Computed values

Compound	System	Functional	Remark	Core-level Mo 3d5/2 binding energy (from the Fermi level, calibrated to one measured line) [eV]	Core-level Mo 3d5/2 binding-energy shift (relative to the substrate's own line) [eV]
pristine molybdenum (110) substrate	surface Mo atom (bonded to 10 Mo, and to O and Ti of the adsorbate; 0.1 Å above the adsorbate-free surface's top heavy atom; one of 2 alike) beside intact adsorbed Ti(OMe)4, coverage 0.89 × 10¹⁴ cm⁻²	PBEsol ΔSCF on r2SCAN+rVV10 geometries	its lab check passed, but had no case like this	227.80	-0.10